First-principles data

[strained cells' levels (r2SCAN, without spin-orbit coupling)] silver zinc gallium selenide (AgZnGaSe3) in Cm, No. 8: deformation potential constant E1 for electrons = 5.5 eV
[r2SCAN meta-GGA] lanthanum rhodium antimonide (LaRh3Sb2) in C2/m, No. 12: volume per atom = 20.1 Å³ per atom
[r2SCAN meta-GGA] tungsten manganese boride (WMn2B4) in Immm, No. 71: calculated energy gap = 0.00 eV
[derived from AMSET without the carriers' screening of phonons (r2SCAN's bands fitted to HSE06's, with spin-orbit coupling), and from the phonons' Boltzmann equation (r2SCAN)] BiZn2VO6 in P-1: peak n-type ZT at 600 K with the lattice thermal conductivity scaled from 300 K = 0.101
[r2SCAN+rVV10] SrNi2Ge in P63/mmc: bulk modulus = 83 GPa
[r2SCAN meta-GGA] plutonium nickel germanide (PuNi2Ge2) in P4/nmm, No. 129: net magnetic moment μ = 0.00 μB per atom
[HSE06 hybrid DFT] CrInTeO6 in P-31c, No. 163: calculated direct gap Eg^dir = 3.13 eV, calculated band gap including spin-orbit coupling = 2.98 eV
[r2SCANh] BaSbO2Cl in Cmcm, No. 63: ΔEf = -2.33 eV per atom
[r2SCAN meta-GGA] ZrTi2Bi intermetallic in Cmcm, No. 63: G = 35 GPa, modulus of elasticity in tension = 94 GPa
[r2SCAN meta-GGA] CaB2C6 in Fmm2, No. 42: r2SCAN-BTE κl ∥ a at room temperature = 83.43 W/mK, lattice thermal cond. κ_latt ∥ b (T = 300 K, r2SCAN, Boltzmann eq.) = 10.15 W/mK, c-axis lattice thermal conductivity at room temperature from the Boltzmann transport equation with r2SCAN = 72.77 W/mK, mean free path above which phonons carry half of the heat at room temperature (Boltzmann transport, r²SCAN) = 34.5 nm, direction-averaged phonon thermal conductivity of the isotopically pure crystal at room temperature from the Boltzmann transport equation with r2SCAN = 62.63 W/mK, relative weight of four-phonon processes in the scattering of heat-conducting phonons at room temperature (r2SCAN Boltzmann transport) = 5.0 %
[r2SCAN meta-GGA] CuCd2GaTe4 in I-4, temperature: 300: max. principal κL (300 K, BTE, r2SCAN) = 5.06 W/mK, direction-averaged phonon thermal conductivity of the isotopically pure crystal at room temperature from the Boltzmann transport equation with r2SCAN = 4.88 W/mK, relative weight of four-phonon processes in the scattering of heat-conducting phonons at room temperature (r2SCAN Boltzmann transport) = 18.5 %, mean free path above which phonons carry half of the heat at room temperature (Boltzmann transport, r²SCAN) = 147.5 nm, r2SCAN-BTE κl ∥ a at room temperature = 5.06 W/mK, lattice thermal cond. κ_latt ∥ b (T = 300 K, r2SCAN, Boltzmann eq.) = 5.06 W/mK
[r2SCAN meta-GGA] yttrium copper oxide (Y3CuO) in Cmcm, No. 63: width of the photon-energy range with indefinite permittivity = 0.00 eV, C*ab = 16, color coordinate L* = 77.4, a* (+ red, − green) = -1, CIELAB b* = 16, minimum plasma frequency over polarization directions = 1.71 eV
[r2SCAN+U] Mn2Sn3O8 in C2/m: bulk modulus = 131 GPa
[r2SCAN meta-GGA] TlNb4O5F in P4/mmm: theoretical density = 7.58 g cm⁻³, ΔE vs. competing phases = 21 meV atom⁻¹, E_coh = 6.23 eV per atom, electronic DOS g(EF) = 0.18 per eV per atom
[r2SCAN meta-GGA] TaSiAs in P4/nmm, No. 129: G = 110 GPa, modulus of elasticity in tension = 271 GPa
[Boltzmann equation in r2SCAN, with Cd's mass set to 200.6] GaCdSbTe in R3m, No. 160, temperature: 300, grain: 20, mass of: Cd, mass: 200.6: κl,avg (T = 300 K, grain size 20 nm, BTE/r2SCAN, mass of one species altered) = 1.74 W/mK